When Co3ScSi7 [No. 167] is calculated with r2SCAN, the closest Co–Si contact distance is 2.29 Å and the closest Sc–Co contact distance is 2.89 Å.